DFT results

According to MACE-MPA-0 (machine-learned potential), CoNiIr4 (No. 123) has a volume per atom of 13.5 Å^3/atom.